{"formula": "W (110), bare", "case": "reaction Hf(NEtMe)4 → C12H31HfN4* + H* (by C-H scission; Hf(NEtMe)4 = tetrakis(ethylmethylamido)hafnium) at a full inhibitor layer of aniline (bound by aniline → C6H6N* + ½ H2; 2.7 per nm²), less one molecule per cell,, 1.48 nm² cell", "xc": "rev-vdW-DF2//r²SCAN+rVV10", "remark": "not checked against measurements; an unconfirmed saddle", "saddle-point energy relative to the isolated reactants [eV]": -0.49, "E_a from the adsorbed state [eV]": 0.57, "inhibitor-induced shift in transition-state energy (inhibited minus uninhibited surface, each at its best site) [eV]": 2.34}
{"formula": "clean TiN(100) surface", "case": "inhibitor layer of CF3C2H4SH (bound by CF3C2H4SH → C3H4SF3* + ½ H2), 1.78 nm² cell", "xc": "rev-vdW-DF2//r²SCAN+rVV10", "remark": "r2SCAN+rVV10 missed its lab check on layers' densities and losses; its electronic state is in doubt; the full layer is bonded otherwise than a lone molecule", "full-layer coverage, until sites run out or further molecules gain over 0.7 eV less than the first [molecules per nm²]": 5.6}
{"formula": "amorphous HfO2 film surface with an areal OH density of 6.7/nm²", "case": "reaction O-H* + HfCl4 → O-HfCl3* + HCl at a full inhibitor layer of imidazole (bound by imidazole + OH* → C3H3N2* + H2O; 3.3 per nm²), 1.19 nm² cell, gas at 10 Pa", "xc": "transition-state theory on r²SCAN+rVV10", "remark": "not checked against measurements; an unconfirmed saddle; one patch of a glass that a learned potential made; with estimated vibrations", "Arrhenius E_a of the reaction from the adsorbed state at 250 °C [eV]": 1.11, "lg(k/s⁻¹) for the reaction starting from the adsorbed state, 250 °C": 2.5, "log10 of the reverse rate constant in s⁻¹ at 250 °C": 9.1}
{"formula": "amorphous SiO2 film surface with an areal OH density of 4.1/nm²", "case": "reaction O-H* + Ru(EtCp)(NC4H4) → O-Ru(NC4H4)* + EtCpH (Ru(EtCp)(NC4H4) = (ethylcyclopentadienyl)(pyrrolyl)ruthenium), 1.45 nm² cell, gas at 10 Pa", "xc": "transition-state theory on r²SCAN+rVV10", "remark": "this method missed its lab check on sticking probabilities; a lower path may exist; an upper limit; one patch of a glass that a learned potential made; the adsorbed and transition states count from slightly different forms of the surface; the reference surface relaxed to a lower form; the slab has a lower form", "log10(net TOF / s⁻¹) at 150 °C, without competing reactions": -18.2, "log10(net TOF / s⁻¹) at 250 °C, without competing reactions": -12.2, "log10(net TOF / s⁻¹) at 350 °C, without competing reactions": -9.5, "log10(net TOF / s⁻¹) at 450 °C, without competing reactions": -7.6}
{"formula": "bare Cu(111)", "case": "reaction RuO4 → RuO3* + O* at a full inhibitor layer of 1-octanethiol (bound by OctSH → C8H17S* + ½ H2; 6.1 per nm²), less one molecule per cell,, 1.48 nm² cell", "xc": "optB88-vdW//r²SCAN+rVV10", "remark": "not checked against measurements; an unconfirmed saddle; its electronic state is in doubt", "saddle-point energy relative to the isolated reactants [eV]": -1.93, "E_a from the adsorbed state [eV]": 0.72, "inhibitor-induced shift in transition-state energy (inhibited minus uninhibited surface, each at its best site) [eV]": -0.03}
{"formula": "Ru (0001), bare", "case": "reaction [C4H9Si]H* + Ru(EtCp)2 → [C4H9Si]Ru(EtCp)* + EtCpH (Ru(EtCp)2 = bis(ethylcyclopentadienyl)ruthenium) at a full inhibitor layer of butylsilane (bound by SiH3(nBu) → SiC4H10* + H2; 6.3 per nm²), 1.57 nm² cell, gas at 10 Pa", "xc": "transition-state theory on optB88-vdW//r²SCAN+rVV10", "remark": "not checked against measurements; from a constrained structure, not a true saddle; the final products' energy is unknown; the reference layer relaxed to a lower form; with estimated vibrations", "log10(net TOF / s⁻¹) at 150 °C, without competing reactions": -121.8, "log10(net TOF / s⁻¹) at 250 °C, without competing reactions": -98.9, "log10(net TOF / s⁻¹) at 350 °C, without competing reactions": -83.2}